Crystal  Symmetry  System  Functional  Result
W2TiMoTe8 (tungsten titanium molybdenum telluride)  P-6m2  -0.75% uniaxial strain along [11-20]  r²SCAN+rVV10  lattice constant c 28.28 Å; density 8.125 g/cm³; mean distance to the nearest neighbour 2.730 Å; shortest distance from Te to its first shell of neighbours 2.725 Å; longest distance from Te to its first shell of neighbours 2.750 Å; mean transverse strain 0.165 %
Ga2SiSe  I-42d  +0.5% biaxial strain in the (100) plane  r²SCAN  lattice constant c 11.54 Å; density 4.398 g/cm³; mean distance to the nearest neighbour 2.431 Å; shortest distance from Si to its first shell of neighbours 2.388 Å; longest distance from Si to its first shell of neighbours 2.388 Å; strain normal to the (100) plane -0.479 %